| Compound | Space group | Case | Functional | Result | lab value |
|---|---|---|---|---|---|
| RbCd3RhO5 | R3m | no spin | r2SCAN meta-GGA | density 7.42 g/cm³; cohesive energy 3.49 eV/atom | - |
| Au3Y3Sb4 | I-43d, No. 220 | - | r²SCAN+rVV10 | density 9.31 g/cm³; energy above competing phases -52 meV/atom; cohesive energy 4.50 eV/atom | density = 9.35 g/cm³ (directly measured density) |
| IrBaK3O5 | P1, No. 1 | - | r2SCAN meta-GGA | magnetic moment 0.0 μB per atom | - |
| Ni3CoSc2Si4 | P-4m2, No. 115 | - | r2SCAN meta-GGA | magnetic moment 0.1 μB per atom | - |